Task: estimate the r2SCAN+rVV10 result for Zr2CBi2 (space group R-3m).
Answer: Im ε_inter at ħω = 0.5 eV 22, Im ε_inter at ħω = 0.75 eV 19, Im ε_inter at ħω = 1 eV 21, Im ε_inter at ħω = 1.25 eV 16, Im ε_inter at ħω = 1.5 eV 24 and Im ε_inter at ħω = 2 eV 20

Q: What does r²SCAN give for Rb2Zn3SiP4 (space group C222)?
A: The electron mass parallel to the c-axis is 0.19 mₑ, the a-axis electron effective mass is 0.20 mₑ and the effective mass of electrons along the crystallographic b axis is 43 mₑ.

Q: What does r²SCAN give for Mg2Ir5GeB2 (space group P4/mbm)?
A: The G is 114 GPa, the tensile modulus is 296 GPa, the Poisson ratio (ν) is 0.30, the calculated density is 14.2 g/cm^3, the B is 245 GPa and the A^U is 0.19.

Task: estimate the r²SCAN result for SrHg2Sn2 (space group C2/m).
Answer: volume 28.3 Å3/atom